According to r2SCAN, BaLuHO2 (space group Imma) has a modulus of elasticity in shear of 50 GPa and a Young modulus of 127 GPa. At the r2SCAN level, TlAsTeO6 (space group Imma) shows a net spin moment of 0.0 μB per atom.